First-principles data

Formula  Space group  Case  Theory  Remark  Result
Si-C bond-breaking step in the aqueous etch of Si(OSiH3)(OH)2-CH3 (cluster model of an organosilicate low-k dielectric) by water aided by ethylenediamine  -  3 extra explicit H2O, [etchant] = 1 M, associative pathway  ωB97M-V/SMD//B3LYP-D4  this method missed its lab check  electronic energy of the reactant complex relative to the separated reactants -59.9 kJ/mol; electronic energy of the first transition state relative to the separated reactants (Si-O forms and H transfer) -0.6 kJ/mol; electronic energy of the intermediate relative to the separated reactants (adduct) -25.2 kJ/mol; electronic energy of the second transition state relative to the separated reactants (Si-C breaks and H transfer) 85.9 kJ/mol; electronic energy of the product complex relative to the separated reactants -141.6 kJ/mol
first transition state in the aqueous cleavage of the Ga-O bond of Ga(OH)2(H2O)-OSi(OH)3 (a cluster model of a silicate of Ga) by HF  -  3 further explicit waters, etchant at 1 mol/L, a path on which the metal first binds the new group; at this point: Ga-F forms  B3LYP-D4/C-PCM  -  Ga-O distance (bond to the leaving group) 1.820 Å; magnitude of the imaginary frequency 96 cm-1; Ga-F distance (forming bond) 2.750 Å; angle between the forming bond and the bond to the leaving group 86 degrees
amorphous In-Ga-Zn oxide (In:Ga:Zn = 1:4:1)  -  Ga atom (bonded to 5 O at 1.81 to 2.17 Å), defect-free, quenched sample 4  HSE06 on r²SCAN geometries  such values missed their lab check; a learned potential made the glass  quadrupole coupling C_Q of ⁷¹Ga 12.8 MHz
rhombohedral Bi2Te3  R-3m  vanadium (V, which isn't a vacancy) on Bi's site  r²SCAN+rVV10 with HSE06 band edges  this method missed its lab check  highest stable charge 0.00 e; lowest stable charge -1 e
(0001)-oriented crystalline SiO2 (α-quartz) with 9.7 geminal surface hydroxyls per nm²  -  C atom (in a molecule with no bond to the surface; bonded to H, O and 2 C) of intact adsorbed iPrOH, adsorbed at an areal density of 0.70/nm²  r²SCAN ΔSCF on r²SCAN+rVV10 geometries  not checked against measurements  core-level C 1s binding-energy shift (relative to C bonded to H, O and 2 C in gaseous iPrOH) -0.20 eV; initial-state part of the C 1s shift (relative to C bonded to H, O and 2 C in gaseous iPrOH) 0.63 eV; final-state (screening) part of the C 1s shift (relative to C bonded to H, O and 2 C in gaseous iPrOH) -0.83 eV
β-Si3N4(0001) functionalized with NH2 at 6.0/nm² and NH at 6.0/nm²  -  band of the scissor of NH2 bonded to Hf and Si (2 modes per cell) at the reacting site after the step N-H* + N-Hf(NH2)3* → (N)2Hf(NH2)2* + NH3 (earlier: HfCl4 binds at N-H and loses Cl as HCl, then NH3 replaces the grafted group's Cl with NH2, releasing HCl (three times)), cell area 1.5 nm²  r²SCAN+rVV10  such values missed their lab check in r2SCAN+rVV10; the product may have lower forms  harmonic wavenumber (intensity-weighted mean) 1559 cm-1; harmonic wavenumber with D in place of H 1157 cm-1
bixbyite In2O3  #206  Tc_In, charge +1, spin 3/2, on the In site with 6 O at a mean 2.18 Å, about S6 symmetry, nucleus: In with 6 O at 2.12 to 2.27 Å, 3.35 Å from the atom with the most spin, mean of 6 alike  PBEsol on HSE06 geometries  the isotropic part lacks core polarization  isotropic ¹¹⁵In hyperfine coupling a 115 MHz; axial ¹¹⁵In hyperfine coupling b (A∥ = a + 2b) 2.33 MHz
hexagonal WC  #187  Ar_i, competing low-energy geometry, Ar_C plus the kicked-out C in an off-lattice position, Ar coordination: 6 W + 8 C, d(Ar–nearest ideal C site) = 0.17 Å  PBEsol on rescaled r²SCAN geometries  not checked against measurements; the small cell strains the interstitial, raising its energy  relative energy (above r2SCAN's most stable site, which has Ar next to 6 W and 9 C, host C displaced off the lattice sites; without zero-point energy) 0.32 eV
N at a subsurface interstitial site of the Si-terminated C49-TiSi2(021) surface  -  axes a < c < b, the most weakly bound atom of an adsorbed layer of 9.8 N atoms/nm² (8 per cell), with the others left on the surface, most stable site up to 2.37 Å deep  rev-vdW-DF2  this method missed its lab check on pure metals; the real surface would probably be partly covered by its own adatoms; the layer reconstructs the surface, and other reconstructions may be lower; a whole plane shifted sideways, so it may depend on the slab's size; reference state: metastable, as a structure with one of the layer's atoms under the surface lies lower  energy relative to N on the surface -0.19 eV
(-111)-oriented monoclinic HfO2 with a hydroxylated surface holding 2.3 terminal OH, 2.3 bridged OH and 2.3 H2O per square nanometre  -  C atom (in C2H5Zn; bonded to 3 H and C) of the adsorbed product of the step O-H* + ZnEt2 → O-ZnEt* + C2H6, adsorbed at an areal density of 0.76/nm²  r²SCAN ΔSCF on r²SCAN+rVV10 geometries  its lab check passed, but had no case like this; the product may have lower forms  core-level C 1s binding energy (from the vacuum level of the adsorbate-free surface, calibrated to one measured line) 289.45 eV
amorphous In-Ga-Zn oxide (In:Ga:Zn = 2:1:2)  -  O atom (neighbours Ga at 1.83 Å (which has 4 O), Zn at 1.97 Å (3 O), In at 2.13 Å (4 O); 2.75 Å from the defect) at an O vacancy (charge 0; the missing O was bonded to 2 In and 1 Zn; nearest metals In at 1.7 Å, In at 1.9 Å, Zn at 2.0 Å, Zn at 2.9 Å and Ga at 3.6 Å), 1 eV broadening, energy scale calibrated to ZnO's measured peak  r²SCAN with half a core hole  such values missed their lab check; a learned potential made the glass  onset of the O K-edge absorption (where the cross-section reaches 0.25 Mb) 531.60 eV; centroid of the O K-edge absorption (over 528 to 548 eV) 538.39 eV; peak energy of the O K-edge absorption (1st of 2 peaks) 536.6 eV; peak energy of the O K-edge absorption (2nd of 2 peaks) 544.3 eV
amorphous gallium-zinc oxide (2:1 Ga:Zn)  -  O atom (neighbours Ga at 1.80 Å (which has 4 O), Ga at 1.81 Å (4 O), Zn at 1.94 Å (4 O); 2.79 Å from the defect) at an O vacancy (charge +2; the missing O was bonded to 2 Ga and 1 Zn; nearest metals Zn at 2.2 Å, Ga at 2.7 Å, Ga at 3.3 Å, Ga at 3.5 Å and Zn at 3.5 Å), smeared by 1 eV, energy axis anchored to the peak position measured for ZnO  r²SCAN with a full core hole  not checked against measurements; a learned potential made the glass  peak cross-section of the O K-edge absorption (1st of 3 peaks) 1.17 Mb; peak cross-section of the O K-edge absorption (2nd of 3 peaks) 1.19 Mb; peak cross-section of the O K-edge absorption (3rd of 3 peaks) 0.54 Mb
sapphire (Al2O3)  -  O_i-La_Al pair, charge +2, spin 1, about C1 symmetry, nucleus: O with 4 Al at 1.86 to 2.02 Å, 4.81 Å from the atom with the most spin  r²SCAN on HSE06 geometries  -  quadrupole coupling eQVzz/h of ¹⁷O 1.33 MHz; net spin on the atom (in its Voronoi cell) 0.116 electrons
cubic diamond (C)  -  Ca_C, neutral charge state  HSE06 (partly with r²SCAN force constants) + T-matrix and Boltzmann transport  the same calculation in r2SCAN missed its lab check; rough, as it's largely extrapolated to long waves; rough, as its electronic state depends on the k-points  lattice thermal conductivity at 300 K (1e21 defects/cm³) 187 W/(m K)
the aqueous cleavage of the Si-O bond of Si(C6H5)(OH)2-OSiH3 (a cluster model of a low-k film or a silane's monolayer) by H3PO4  -  3 further explicit waters, etchant at 1 mol/L, associative path  ωB97M-V/SMD//B3LYP-D4  this method missed its lab check  electronic energy of the reactant complex relative to the separated reactants -50.2 kJ/mol; electronic energy of the first transition state relative to the separated reactants (Si-O forms) -21.7 kJ/mol; electronic energy of the first intermediate relative to the separated reactants (adduct) -25.1 kJ/mol; electronic energy of the second transition state relative to the separated reactants (H transfer) 0.4 kJ/mol; electronic energy of the second intermediate relative to the separated reactants (adduct) -9.7 kJ/mol; electronic energy of the third transition state relative to the separated reactants (Si-O breaks) -4.9 kJ/mol
monoclinic ZnGaInO4  #10  H_i-N_O pair, cations ordered, O site, first shell of 2 Ga + 2 Zn with mean distance 2.03 Å, m_tot = 1 μB at q = +1 and 0 μB at q = 0, metastable (not lowest-energy) state at q = +1  DFT-HSE06  one charge is never the lowest (negative U); the pair isn't bound at some charges; such values missed their lab check  effective phonon energy (charge +1, along the +1/0 configuration coordinate) 30 meV; relaxation energy (charge 0, from the geometry of charge +1) 0.76 eV; Huang Rhys factor (charge 0, from the geometry of charge +1) 18; effective phonon energy (charge 0, along the +1/0 configuration coordinate) 34 meV; emission width at 0 K (electron capture at charge +1) 0.46 eV
Ti–N bond cleavage in TiF3-NHTi(OH)3 (a cluster model of an oxidized titanium nitride surface) by HF2⁻ in aqueous solution  -  3 additional explicit waters, etchant concentration 1 mol/L, via initial coordination of the entering group to the metal  r²SCAN-D4/SMD//B3LYP-D4  this method missed its lab check; includes the metal's uptake of water; the metal may hold too few waters; forms with a further bridge, which can be much lower, were left out  Gibbs energy of the reactant complex relative to the separated reactants (25 °C) -82.4 kJ/mol; Gibbs energy of the first transition state relative to the separated reactants (Ti-F forms and H transfer, 25 °C) -55.1 kJ/mol; Gibbs energy of the intermediate relative to the separated reactants (with the bond whole and a new group other than water on the metal, 25 °C) -115.0 kJ/mol; Gibbs energy of the second transition state relative to the separated reactants (Ti-N breaks, 25 °C) -75.7 kJ/mol; Gibbs energy of the product complex relative to the separated reactants (25 °C) -205.8 kJ/mol
wurtzite-phase Al0.75Y0.25N (0001) layer between two grounded B-terminated ZrB2 (0001) contacts  -  monodomain layer 8 cation planes thick, lower-fraction cation ordered into zigzag chains, abrupt junctions, ZrB2 (AlB2 prototype) strained to be commensurate with the layer  r²SCAN+rVV10  not checked against measurements  lower principal strain of the electrode to fit the film (positive if tensile) 1.6 %; higher principal strain of the electrode to fit the film (positive if tensile) 5.6 %
reaction WOCl4* + Si* → WOCl3* + SiCl* on Si-terminated tetragonal WSi2(112) precovered with 12.1 O per nm²  -  surface cell area 1.24 nm²  harmonic transition-state theory on rev-vdW-DF2  this method missed its lab check on clean surfaces' barriers; the surface itself rearranges; the layer rearranges into a higher form than its reference, and a lower one may exist; an adsorbed state may be short-lived; the barrier may be far too high, as the path may not begin at the reactant's lowest pose; may include a further rebuilding of the surface; a lower path may have been missed  log10 of the backward rate constant in s⁻¹ (300 °C, per site at unit coverages) -21.8
Aurivillius-phase SrBi2Ta2O9  Cmc21  Si on Bi's site  DFT-r2SCAN  -  Bader charge of the Si atom (defect charge +1) 3.29 e
4H-SiC  -  Sc_Si-O_C pair, lowest-energy configuration for each charge state  DFT-HSE06  not checked against measurements  transition level above valence band (0/-1) 2.59 eV; pressure coefficient of the transition level's height above the valence band (0/-1) 8 meV/GPa; pressure coefficient of the transition level's depth below the conduction band (0/-1) -6 meV/GPa
additional S atom in a-TaN  -  one simulated sample, most stable site, local environment of Ta at 2.37, 2.43, 2.46 and 2.67 Å, neglecting zero-point motion  RPBE on rescaled r²SCAN geometries  not checked against measurements; the glass itself settled at a site, which makes this unsure; a most stable site has a host atom moved to another place, and a lower one may have been missed; a learned potential made the glass  solution energy at the most stable site (per atom, from triplet S2 gas) -1.54 eV
alpha-GaN  -  Zn_Ga-F_N pair, charge 0, spin 1/2, about C1 symmetry, nucleus: N with 4 Ga at 1.93 to 1.95 Å, 1.95 Å from the atom with the most spin  DD-PBE0 on HSE06 geometries  this charge is never the stable one  isotropic ¹⁴N hyperfine coupling a 35.1 MHz; axial ¹⁴N hyperfine coupling b (A∥ = a + 2b) 3.33 MHz; quadrupole coupling eQVzz/h of ¹⁴N 0.11 MHz; net spin on the atom (in its Voronoi cell) 0.076 electrons
the first transition state in the aqueous cleavage of the Hf-O bond of Hf(OSiH3)2(OH)-OSiH3 (a cluster model of a silicate of Hf) by HF2⁻  -  3 further explicit waters, etchant at 1 mol/L, a path on which the metal first binds the new group; at this point: Hf-F forms  ωB97M-V/SMD//B3LYP-D4  -  Hf-O Wiberg bond order (bond to the leaving group) 0.76; intrinsic atomic orbital charge on the central Hf 1.71 e; intrinsic atomic orbital charge on the leaving O -0.94 e; Hf-F Wiberg bond order (forming bond) 0.13